DFT results

| compound | symmetry | case | functional | remark | defect formation energy [eV] |
|---|---|---|---|---|---|
| tetragonal Hf2ZrAgN | P4/mmm, #123 | neutral boron interstitial (B_i), 30-atom cell, from the pure elements | vdW-DF2 | doubtful: it includes the strain energy of another functional's geometry | 0.34 |
| rhombohedral Ge2Si5C5Sn2 | R3m, #160 | neutral germanium on the tin site (Ge_Sn) (site 1 of 2), 42-atom cell, from the pure elements | DFT (LDA) | doubtful: it includes the strain energy of another functional's geometry | -0.60 |
| WMo3Cu2Al10 | Cmmm | neutral Cu vacancy, 32-atom cell, from the pure elements | hybrid DFT (HSE06) | doubtful: it includes the strain energy of another functional's geometry | 1.63 |
| orthorhombic Mg4LaZn | Pmma, #51 | neutral vacant zinc site (Va_Zn), 24-atom cell, from the pure elements | DFT-PBEsol | - | 0.78 |
| tetragonal Sr2TaNbO6 | P4/mmm, #123 | neutral vacant oxygen site (Va_O) (next to 1 Nb and 1 Ta), 30-atom cell, from the pure elements | MACE-MPA-0 (machine-learned potential) | - | 5.43 |
| trigonal Si8Ge5Sn3 | P3m1, #156 | neutral silicon on the germanium site (Si_Ge) (site 5 of 5), 64-atom cell, from the pure elements | GAM | doubtful: it includes the strain energy of another functional's geometry | -0.01 |
| monoclinic SrCu12 | C2/m, #12 | neutral native strontium interstitial (Sr_i), 26-atom cell, Cu-rich | hybrid DFT (HSE06) | doubtful: it includes the strain energy of another functional's geometry | 5.32 |
| GaAl2As3 | Pm | neutral As vacancy (site 1 of 6), 24-atom cell, from the pure elements | hybrid DFT (HSE06) | doubtful: it includes the strain energy of another functional's geometry | 3.86 |
| Mg14ZrNi | P-6m2 | neutral Mg vacancy (next to 10 Mg and 2 Zr), 32-atom cell, from the pure elements | r2SCAN+rVV10+SOC | doubtful: it includes the strain energy of another functional's geometry | 1.45 |
| Sn2Si3 | I-4m2 | neutral Sn-on-Si antisite (site 2 of 3), 30-atom cell, Si-rich | r2SCAN+SOC | doubtful: it includes the strain energy of another functional's geometry | -0.39 |
| triclinic Mn2RhSe4 | P1, #1 | neutral vacant selenium site (Va_Se) (next to 4 Mn and 1 Rh), 35-atom cell, from the pure elements | DFT-PBEsol | - | 1.90 |
| FeIr4Al3 | P4/mmm | neutral Al vacancy (site 2 of 3), 32-atom cell, from the pure elements | r2SCAN+rVV10 | - | 2.48 |
| Sc6PTe3Se2 | C2/m | neutral Te-on-Se antisite, 36-atom cell, from the pure elements | hybrid DFT (HSE06) | doubtful: it includes the strain energy of another functional's geometry | 1.07 |
| tetragonal RuCuAl4 | P4/mmm, #123 | neutral ruthenium on the aluminum site (Ru_Al), 24-atom cell, from the pure elements | optB86b-vdW | doubtful: it includes the strain energy of another functional's geometry | 1.18 |
| tetragonal Cs2TiBr5I | I4mm, #107 | neutral vacant titanium site (Va_Ti), 36-atom cell, from the pure elements | GAM | - | 4.87 |
| ScInS3 | - | neutral vacant sulfur site (Va_S) (next to 1 In and 2 Sc) in a sheet, 20-atom cell, from the pure elements | BLYP | - | 1.44 |
| monoclinic NbPtGe | P21/m, #11 | neutral vacant niobium site (Va_Nb) (next to 5 Ge and 5 Pt), 36-atom cell, from the pure elements | hybrid DFT (HSE06) | doubtful: it includes the strain energy of another functional's geometry | 1.09 |
| tetragonal Ca2Pt4ZnSn3 | P-4m2, #115 | neutral vacant tin site (Va_Sn) (4-fold site), 30-atom cell, from the pure elements | SG4 | doubtful: it includes the strain energy of another functional's geometry | 2.30 |
| cubic Ag7Sn | Fm-3m, #225 | neutral silver on the tin site (Ag_Sn), 32-atom cell, Ag-rich | hybrid DFT (HSE06) | doubtful: it includes the strain energy of another functional's geometry | -0.01 |
| triclinic KSb2Se4 | P-1, #2 | neutral vacant antimony site (Va_Sb) (3-fold site), 28-atom cell, from the pure elements | DFT-PBEsol | - | 1.99 |
| Sc3HfAl8 | P3m1 | neutral Sc vacancy (next to 12 Al, 1 Hf and 3 Sc), 36-atom cell, from the pure elements | DFT-PBEsol | - | 2.89 |
| monoclinic FeCoPt2 | Cm, #8 | neutral vacant platinum site (Va_Pt) (next to 4 Co, 3 Fe and 5 Pt), 36-atom cell, from the pure elements | DFT (r2SCAN) | doubtful: this method may have relaxed the cell to another structure than the given one | 1.97 |
| orthorhombic CoCuAl6 | Pmmm, #47 | neutral vacant cobalt site (Va_Co), 32-atom cell, from the pure elements | DFT (r2SCAN) | - | 1.27 |
| hexagonal YPd2Sn | P63/mmc, #194 | neutral tin on the palladium site (Sn_Pd), 32-atom cell, from the pure elements | DFT (r2SCAN) | doubtful | 1.33 |
| hexagonal ScZn2 | P63/mmc, #194 | neutral vacant zinc site (Va_Zn) (12-fold site), 36-atom cell, Zn-rich | DFT (LDA) | doubtful: it includes the strain energy of another functional's geometry | 2.10 |
| HfZrPd4In2 | P-6m2 | neutral In-on-Pd antisite (next to 3 Hf, 3 In, 4 Pd and 1 Zr), 32-atom cell, from the pure elements | rMS-RPBEl | doubtful: it includes the strain energy of another functional's geometry | 0.99 |
| YIn3Te4 | R-3m | neutral In vacancy (site 2 of 2), 32-atom cell, from the pure elements | DFT (r2SCAN) | - | 0.07 |
| rhombohedral CaHf4S8 | R-3m, #166 | neutral vacant hafnium site (Va_Hf) (site 2 of 2), 26-atom cell, from the pure elements | hybrid DFT (HSE06) | doubtful: it includes the strain energy of another functional's geometry | 5.93 |
| Hf5Pt3 | I4/mcm | neutral Pt-on-Hf antisite (4-fold site), 32-atom cell, Hf-rich | DFT-PBEsol | - | 1.73 |
| rhombohedral La8Ge3Se5 | R-3m, #166 | neutral vacant germanium site (Va_Ge), 32-atom cell, from the pure elements | DFT (LDA) | doubtful: it includes the strain energy of another functional's geometry | 2.65 |
| monoclinic ScIn2AlN4 | P2/m, #10 | neutral scandium on the indium site (Sc_In) (site 1 of 2), 32-atom cell, from the pure elements | DFT-PBEsol | - | -4.48 |
| trigonal In2Al4P5As | P3m1, #156 | neutral vacant aluminum site (Va_Al) (site 3 of 4), 48-atom cell, from the pure elements | hybrid DFT (HSE06) | doubtful: it includes the strain energy of another functional's geometry | 5.37 |